Simulation summary

r2SCAN meta-GGA run on AgFPbTe in P4/nmm, #129, at 1.5 GPa (remark: without LO-TO splitting) finished: highest zone-center phonon = 238 cm⁻¹